| formula | space group | method | dip position in the reflection spectrum [nm] | reflectance at the dip [%] |
|---|---|---|---|---|
| As4 Ca1 Cu6 | I4/mmm | DFT-r2SCAN | 500 | 34 |